vacant O site in amorphous In–Ga–Zn oxide (In:Ga:Zn = 2:1:1) (Fermi level at the conduction band edge, relative to ½O2) was studied in DD-PBE0 (remark: a learned potential made the glass; not checked against measurements), where its SD over samples of E_f,min + Em,LR, q = +2 equals 0.27 eV.
The reaction Hf-O + H2 → Hf-H + H-O of one molecule with one Hf-O bond in amorphous HfO2 (at one 2.35 Å bond picked for a low transition state, with the attacked Hf bonded to 6 O, and the leaving O to 3 Hf at angles of 101° and 139° to the bond) was studied in r2SCAN+rVV10 (remark: this method missed its lab check on reaction energies; a learned potential made the glass; other bonds change too; the search is unsure in glasses with a metal), where its Gibbs free energy of reaction at 25 °C with each gas at 1 bar equals 0.96 eV, its Gibbs free energy of reaction at 400 °C with each gas at 1 bar equals 1.47 eV and its Gibbs free energy of reaction at 900 °C with each gas at 1 bar equals 2.17 eV.
hexagonal BRu (#187) was studied in RPBE//rev-vdW-DF2 (remark: not checked against measurements), where its Gf at 200 °C (harmonic phonon calculation) equals -0.335 eV atom⁻¹, its Gf at 300 °C (harmonic phonon calculation) equals -0.335 eV atom⁻¹ and its Gf at 400 °C (harmonic phonon calculation) equals -0.336 eV atom⁻¹.
Within r2SCAN ΔSCF on r2SCAN+rVV10 geometries, a surface Al atom (bonded to 6 Ru and 3 Al, and to F of the adsorbate; level with the adsorbate-free surface's top heavy atom) beside reacted HF (split into F (on Al and Ru) and H (on Ru)) on clean RuAl(110) surface (at a coverage of 1.00/nm²) (remark: its lab check passed, but had no case like this; its calibration, in a metal, may not carry over; other products may be lower) is found to have an EB(Al 2p3/2) (EF = 0, calibrated to one experimental line) of 72.63 eV.
CF2 on an initially clean (110) surface of NiAl (molecular adsorption, coverage 1.08 nm⁻²) was studied in r2SCAN+rVV10 (remark: at best metastable, as a reacted form is lower in r2SCAN+rVV10), where its shortest C-Ni bond length between adsorbate and surface equals 1.79 angstrom and its largest Δr(C–F) upon adsorption equals 0.014 angstrom.
Within ωB97M-V//ωB97X-D3(BJ), the gas-phase dissociative ionization e⁻ + GaF3(OMe2) → GaF3⁺ + Me2O + 2 e⁻ (remark: not checked against measurements) is found to have a thermochemical threshold at 0 K of 15.12 eV.
A missing N atom neighboring substitutional Al on the Si site (VN–AlSi) in beta-N4Si3 (global-minimum configuration found for each charge state) was studied in DFT-r2SCAN (remark: not checked against measurements), where its (-/0) CTL above the VBM equals 2.91 eV, its pressure derivative of the (0/-1) level position above the valence-band maximum equals 13 meV/GPa and its pressure derivative of the (0/-1) level depth below the conduction-band minimum equals 2 meV/GPa.
The reaction P=O + NH3 → P(NH2)-OH of one molecule with one P=O bond in glassy phosphosilicate network of composition Si32P4O74 with 0.125 P atoms per Si (at a 1.46 Å bond chosen as representative, where the P under attack has four O neighbors at 1.46, 1.55, 1.57 and 1.58 Å and the O of the double bond is bonded to 1 P) was studied in transition-state theory on r2SCAN+rVV10 (remark: not checked against measurements; the glass is a bond-switching model; other bonds change too; includes the molecule's move from another atom, where it may react more easily; no tunnelling or back reaction), where its log10 of the pre-exponential factor in s⁻¹ at 25 °C, including the zero-point contribution equals 15.4, its log10 of the rate constant in s⁻¹ from the pre-reaction complex at 400 °C equals 1.7, its log10 of the pre-exponential factor in s⁻¹ at 400 °C, including the zero-point contribution equals 14.0, its log10 of the rate constant in s⁻¹ from the pre-reaction complex at 900 °C equals 6.6 and its log10 of the pre-exponential factor in s⁻¹ at 900 °C, including the zero-point contribution equals 13.7.
Within r2SCAN+rVV10, the reaction O-H* + HfCp(NMe2)3 → O-Hf(C5H5)(NMe2)2* + HNMe2 (HfCp(NMe2)3 = (cyclopentadienyl)tris(dimethylamido)hafnium) at a full inhibitor layer of methanesulfonic acid (bound by MeSO3H + OH* → CH3SO3* + H2O; 3.4 per nm²), less one molecule per cell, on amorphous SiO2 with 4.1 OH per 100 Å² of surface (1.45 nm² of surface per supercell) (remark: an unconfirmed saddle; one patch of a glass that a learned potential made; the slab has a lower form) is found to have a dTS(H–N), reacting atoms of 1.02 angstrom, a dTS(Hf–O), reacting atoms of 3.01 angstrom, a dTS(O–H), reacting atoms of 2.15 angstrom and a dTS(Hf–N), reacting atoms of 2.32 angstrom.
the gas-phase reaction Al(CH3CH(CH2)CH3)2(CH3) → Al(CH3CH(CH2)CH3)(CH3) + CH3CH(CH2)CH3 was studied in a collision-limit estimate on ωB97M(2)//PBE0-D3(BJ) with Lindemann falloff (remark: not checked against measurements), where its log10 of the upper-bound rate coefficient in s⁻¹ (300 °C, 100 Pa N2 buffer gas) equals -10.3.
Within PBEsol on HSE06 geometries, the C self-interstitial neighboring the C self-interstitial (C_i–C_i) in cubic diamond (C) (charge +1, spin 1/2, about C2h symmetry, nucleus: C with 4 C at 1.52 to 1.65 Å, 2.44 Å from the atom with the most spin, mean of 2 alike) (remark: not a gapped ground state in this method) is found to have an A_iso(¹³C) of 6.87 MHz, an axial component b of the carbon-13 hyperfine tensor (A∥ = a + 2b) of 1.23 MHz and a Voronoi spin population of the atom of 0.009 electrons.
substitutional N on the O site in amorphous In-Ga-O (In:Ga = 1:2) (O site, pre-defect bonds to Ga of 1.86/1.87/2.06 Å, EF = EC, vs. ½N2 and ½O2) was studied in HSE06 (relaxed in HSE06) (remark: a learned potential made the glass; not checked against measurements, and a related check on crystals missed; one site in one model), where its E_f (q = +1) equals 5.89 eV, its E_f (q = 0) equals 4.67 eV and its E_f (q = -1) equals 3.64 eV.
the neutral hydrolysis of the Si-O bond in the silicon oxynitride cluster model Si(NH2)3-OSiH3 in water (associative pathway in pure water, 3 extra explicit H2O) was studied in PBE0-D3(BJ)/SMD//B3LYP-D4 (remark: this method missed its lab check; probably overstates the barrier, as another protonated group would leave first), where its Gibbs free energy barrier at 25 °C (largest rise from the reactants or any preceding minimum, including off-path minima) equals 76.5 kJ/mol and its lg(k/s⁻¹) per bond from Eyring theory in pure H2O at 25 °C equals -0.6.
Within scalar-relativistic Hartree-Fock, a single gas-phase pair of neutral Cr and Ag atoms (lowest-energy state found, with respect to the isolated atoms) (remark: not checked against measurements) is found to have a V(r = 2 Å) of 2.578 eV, a V(r = 2.2 Å) of 0.965 eV and a V(r = 2.4 Å) of 0.218 eV.
Within r2SCAN + a Boltzmann size-effect model, tetragonal MgRu2Sc3 (#123) ((110) single crystal, in-plane transport perpendicular to [1-10], fully diffuse surface scattering (p = 0)) (remark: not checked against measurements; its bulk resistivity comes from a calculation that missed its lab check) is found to have an electrical resistivity as a 5 nm thin film at 295 K of 16.0 micro-ohm cm, an electrical resistivity as a 10 nm thin film at 295 K of 13.2 micro-ohm cm and an electrical resistivity as a 20 nm thin film at 295 K of 11.7 micro-ohm cm.
The reaction [C6H6N]* + AlMe3 → Me* + [C6H6N]AlMe2* (AlMe3 = trimethylaluminium) at a full inhibitor layer of aniline (bound by aniline → C6H6N* + ½ H2; 1.9 per nm²) on bare ruthenium(0001) (surface cell area 1.57 nm², p = 10 Pa) was studied in transition-state theory on r2SCAN+rVV10 (remark: not checked against measurements; a higher saddle may lie on the way; from a constrained structure, not a true saddle; the product can fall back, so it assumes a further step that takes 1 s; with estimated vibrations), where its log10 of the net rate per site in s⁻¹ at 150 °C, for this reaction in the absence of competing ones equals -2.6, its log10 of the net rate per site in s⁻¹ at 250 °C, for this reaction in the absence of competing ones equals -2.1 and its log10 of the net rate per site in s⁻¹ at 350 °C, for this reaction in the absence of competing ones equals -3.0.
Within RPBE//rev-vdW-DF2, CO2(ads) → CO(ads) + O(ads) on the Ir(111) surface (remark: the reactant is unbound in this method, so this means little) is found to have a reaction barrier measured from the adsorbed reactant of 0.99 eV.
Within harmonic transition-state theory on r2SCAN+rVV10//rev-vdW-DF2, the cleavage of one H atom from adsorbed CHOH to form HCO* and H* on the Sc/Si termination of ScSi(010) (axes chosen so that c < a < b) (remark: the same calculation in rev-vdW-DF2 missed its lab check on barriers; the program warned about an electronic state) is found to have a decadic logarithm of the forward rate coefficient in s⁻¹ at 200 °C of 8.1, a decadic logarithm of the forward rate coefficient in s⁻¹ at 300 °C of 9.0, a decadic logarithm of the forward rate coefficient in s⁻¹ at 400 °C of 9.7 and a 300 °C reverse rate constant per site at unit coverages, log10(k/s⁻¹) of -4.5.
HfCl4 adsorbed on a full inhibitor layer of 1,2-ethanedithiol (bound by ethanedithiol → C2H4* + 2 S* + H2; 2.0 per nm²), less one molecule per cell, on bare tungsten(110) (surface cell area 1.48 nm², p = 10 Pa) was studied in transition-state theory on optB88-vdW//r2SCAN+rVV10 (remark: not checked against measurements; with estimated vibrations), where its log10 of the fractional coverage of physisorbed or chemisorbed intact molecules in equilibrium with the gas at 250 °C, not counting reactions equals 0.0.
SiHCl3 on the mixed nickel/silicon-terminated NiSi (111) surface was studied in detailed balance with unit sticking on r2SCAN+rVV10//rev-vdW-DF2 (remark: the same calculation in rev-vdW-DF2 missed its lab check on binding energies), where its log10(k_des/s⁻¹) at 200 °C equals 12.0, its log10(k_des/s⁻¹) at 300 °C equals 12.6 and its log10(k_des/s⁻¹) at 400 °C equals 12.9.
Within transition-state theory on RPBE//r2SCAN+rVV10, the reaction SiH3CH3(g) → SiH2CH3* + H* (dissociative adsorption; SiH2CH3 goes to the C atom and H to the Si atom) at the two atoms of one dimer (bare Si and bare C) on clean Si(001)-(2×1) (slab model with a 2.36 nm² lateral cell) (remark: r2SCAN+rVV10 missed its lab check on barriers) is found to have a log10 of the rate in s⁻¹ per unoccupied site for gas-phase reactant at 1 Torr crossing the barrier at 400 °C of -0.8, a log10 of the rate in s⁻¹ per unoccupied site for gas-phase reactant at 1 Torr crossing the barrier at 600 °C of -0.2, a log10 of the rate in s⁻¹ per unoccupied site for gas-phase reactant at 1 Torr crossing the barrier at 800 °C of 0.3 and a log10 of the rate in s⁻¹ per unoccupied site for gas-phase reactant at 1 Torr crossing the barrier at 1000 °C of 0.6.
Within CCSD(T)//ωB97X-D3(BJ), the gas-phase dissociative ionization e⁻ + AlCl3(NHMe2) → AlCl2(NHMe2) + Cl⁺ + 2 e⁻ (remark: not checked against measurements) is found to have a thermochemical threshold at 0 K of 18.30 eV.
the aqueous cleavage of the In-O bond of In(OH)2(H2O)-OZn(OH)(H2O)2 (a cluster model of an oxide of In, Ga, Zn or Sn, such as IGZO or ITO) by H3PO4 (3 additional explicit H₂O, etchant at 1 mol L⁻¹, path starting with binding of the new group at the metal center) was studied in ωB97M-V/SMD//B3LYP-D4 (remark: this method missed its lab check; includes the metal's uptake of water; the metal may hold too few waters; forms with a further bridge, which can be much lower, were left out), where its ΔEel(separated reactants → product complex) equals -138.1 kJ/mol.
The reaction Zn* + PMe3(g) → Zn(PMe3)* at a top Zn atom (originally bonded to 4 Cl) on (100) surface of δ-ZnCl2 (periodic surface cell, 1.82 nm² in area) was studied in ωB97M-V//r2SCAN+rVV10 (remark: not checked against measurements), where its ligand-uptake reaction energy equals -1.06 eV.